1. the reactant complex of the gas-phase ligand exchange BHBr2 + BH3 → BH2Br + BH2Br, singlet: ωB97X-D3(BJ) entropy minus the summed entropies of the isolated reactants, all at 1 bar and 298 K -156.3 J/(mol K), r(B–B) for the extra bond between the two reactant fragments 1.76 angstrom, Mayer BO of the additional intermolecular B-B bond between the reactants 0.46, H–B bond length (additional bond between the reactants) 1.31 angstrom, H-B MBO (additional reactant–reactant bond) 0.47, sum of Hirshfeld atomic charges Σq over the fragment from reactant 1 0.00 e